Simulation summary

LDA gives ZrO2 in the antipolar orthorhombic phase, space group Pbca (No. 61) (coherent with the (011) plane of the polar phase at +2% biaxial strain, in its own most stable orientation) (remark: not checked against measurements) an energy difference from the polar Pca2_1 film, E − E_film(Pca2_1) of -5.2 meV per formula unit. r²SCAN+rVV10 gives the band of the C-H stretch of CH bonded to two C and Ru (5 modes per cell) at the reacting site after the step Si-H* + RuCp2 → Si-Ru(C5H5)* + CpH on H/Si(100)-(2×1) at 1 ML coverage (one H on each dimerized Si) (in-plane cell area of 1.2 nm²) (remark: not checked against measurements; the product may have lower forms) a per-cell infrared absorption intensity for light polarized normal to the surface of 0.6 km/mol.